Computed values

Q: What does r2SCAN+U give for orthorhombic potassium iron palladium fluoride (KFePdF$_6$) (Imma)?
A: The ΔE$_f$ is -2.32 eV atom⁻¹.

Q: What does r2SCAN give for BaMn2H6 (P6/mmm)?
A: The ΔE$_f$ is -0.34 eV atom⁻¹.

Task: estimate the r2SCAN+rVV10 result for Cs4CoSe2I2 (Immm).
Answer: ΔE$_f$ -1.32 eV atom⁻¹

Q: What does r2SCAN+rVV10 give for tetragonal ordered BeTe$_{0.5}$Se$_{0.5}$ (I-42d)?
A: The ΔE$_f$ is -0.68 eV atom⁻¹.

Task: estimate the r2SCAN result for CeP5O14 (P1).
Answer: ΔE$_f$ -2.52 eV atom⁻¹

Q: What does r2SCAN give for Ca5CdSn3 (P63/mcm)?
A: The ΔE$_f$ is -0.64 eV atom⁻¹.

Q: What does PBE give for PbGeS3 (P21/c)?
A: The ΔE$_f$ is -0.45 eV atom⁻¹.

Q: What does PBE give for Sr2B6O11 (C2)?
A: The ΔE$_f$ is -2.63 eV atom⁻¹.